When W3PoTe12O48 in P-1 (temperature: 300, carriers: electrons, doping: 19) is calculated with DFT (r2SCAN), the n-type power factor anisotropy at 300 K (AMSET, best-axis peak over worst-axis value at the same doping) is 1.2, the peak n-type ZT at 300 K with an assumed lattice thermal conductivity is 0.06, the electron deformation potential is 5.6 eV, the ion-clamped dielectric constant passed to AMSET is 5.1 and the static dielectric constant εs (AMSET input) is 20.1.